Simulation summary

Task: estimate the harmonic transition-state theory on RPBE//rev-vdW-DF2 result for the elementary step C2* → 2C* on the (111) facet of Mo.
Answer: log10 of the forward rate constant in s⁻¹ at 200 °C -7.4, log10 of the forward rate constant in s⁻¹ at 300 °C -3.8, log10 of the forward rate constant in s⁻¹ at 400 °C -1.3 and log₁₀(k_−1/s⁻¹), reverse step, per site with θ = 1 for each reacting adsorbate, T = 300 °C 2.6

Task: estimate the harmonic transition-state theory on RPBE//rev-vdW-DF2 result for the dissociation of adsorbed CH3CH(CH3)OH into adsorbed CH3C(CH3)OH and H on Ru(0001).
Answer: log10 of the forward rate constant in s⁻¹ at 200 °C 1.7, log10 of the forward rate constant in s⁻¹ at 300 °C 3.6, log10 of the forward rate constant in s⁻¹ at 400 °C 4.9, log₁₀(k_−1/s⁻¹), reverse step, per site with θ = 1 for each reacting adsorbate, T = 300 °C 6.4 and log10 of the reaction probability per gas-surface collision at 300 °C -13.1

Q: What does harmonic transition-state theory on rev-vdW-DF2 give for the reaction H2* + Cl* → HCl* + H* on Ir(111) precovered with 5.8 I per nm² (1.03 nm² surface supercell) (remark: this method missed its lab check on clean surfaces' barriers; an adsorbed state may be short-lived; only a state on top of the layer, and a chemisorbed one may have been missed)?
A: The 200 °C forward rate constant per site at unit coverages, log10(k/s⁻¹) is 4.5, the 300 °C forward rate constant per site at unit coverages, log10(k/s⁻¹) is 5.5 and the 400 °C forward rate constant per site at unit coverages, log10(k/s⁻¹) is 6.1.

Q: What does harmonic transition-state theory on RPBE//rev-vdW-DF2 give for the reaction Rh(CH2CHCHCH2)(Cp)* + O* → Rh(Cp)* + CH2CHCHCH2O* on Rh(211) (remark: the path may rise further; a much lower path may exist; only an estimate, as no saddle converged)?
A: The 200 °C forward rate constant per site at unit coverages, log10(k/s⁻¹) is -4.1, the 300 °C forward rate constant per site at unit coverages, log10(k/s⁻¹) is -1.2, the 400 °C forward rate constant per site at unit coverages, log10(k/s⁻¹) is 0.8 and the log₁₀(k_−1/s⁻¹), reverse step, per site with θ = 1 for each reacting adsorbate, T = 300 °C is -7.1.